First-principles data

| crystal | symmetry | system | theory | result |
|---|---|---|---|---|
| TaC | #225 | interstitial phosphorus diffusion, at rest P takes a site of C and pushes that atom out, at the highest saddle for diffusion in three dimensions, P next to 2 C | DFT-r2SCAN | lower local-mode energy ħω_⊥ of phosphorus transverse to the path (frozen host) 63 meV; upper local-mode energy ħω_⊥ of phosphorus transverse to the path (frozen host) 84 meV |
| IrSi | #62 | phosphorus interstitial defect, most stable site, P takes a site of Si and pushes that atom out, P next to 6 Ir and 2 Si, host Si displaced off the lattice sites | DFT-r2SCAN | P LVM energy (lowest of 3 modes, fixed host) 38 meV; intermediate ħω of the three localized P modes in a rigid host lattice 44 meV; energy of the highest of the three local vibrational modes of P in a frozen host lattice 51 meV |